Calculated properties

compound; symmetry; system; method; remark; result
L21 AlTiPd2(110) surface; -; outermost layer AlTiPd2, subsurface AlTiPd2; r2SCAN; -; "change in distance of the outermost Pd atoms from the slab midplane on relaxation -0.12 angstrom; change in distance of the outermost Ti atoms from the slab midplane on relaxation 0.04 angstrom; change in distance of the outermost Al atoms from the slab midplane on relaxation -0.05 angstrom"
rhombohedral W2Ag3Na3O6F6; No. 148; Nb incorporated on the W sublattice (Nb_W); DD-RSH-CAM; further charges may be stable; "(0/-) defect level above the top of the valence band 2.05 eV; (0/-) defect level below the bottom of the conduction band 4.06 eV"